Simulation summary

Q: What does DFT (LDA) give for a sheet of NiCuS4 (C2/c) (1 layer) (remark: doubtful: the average over energy may be far from the value at the Fermi level itself, and can even change the other way)?
A: The near-Fermi-level density of states (DOS, window half-width ≈ 0.2 eV) is 0.520 states/eV per atom.

Q: What does DFT-HSE06 give for a (11-20) slab of Pb2CdSTe2 (P-3m1) (4.3 Å thick film)?
A: The theoretical E_gap is 1.83 eV.

Q: What does DFT-r2SCAN give for a (010) film of YbF3 (about 10 Å thick, with H for the outermost F) (remark: 4f levels left out)?
A: The ionization potential (IP) is 7.16 eV.

Task: estimate the DFT-HSE06 result for Ta3Nb5C6Si2 (P3m1) (remark: doubtful: it includes the strain energy of another functional's geometry).
Answer: formation energy per atom -0.68 eV/atom

Task: estimate the DFT-HSE06 result for As substituting for P in ThRu4P12 (Im-3) (1 in 24).
Answer: theoretical max. energy gap near E_F 0.352 eV and theoretical energy separation between the highest filled and lowest empty states 0.352 eV

Q: What does DFT-HSE06 give for neutral interstitial barium in BaGd2O4 (Fd-3m) (supercell size: 28 atoms) (remark: doubtful)?
A: The net spin magnetisation per cell is 56.5 μ_B and the highest spin magnetic moment among all atomic sites is 6.866 μ_B.

Task: estimate the DFT-HSE06 result for Pb6Te3SeS2 (Pmmm).
Answer: theoretical E_gap 0.61 eV

Q: What does DFT-HSE06 give for the (100) surface of NbNiSi2 (P4/nmm) (3.5 Å film) (remark: doubtful)?
A: The workfunction is 4.67 eV.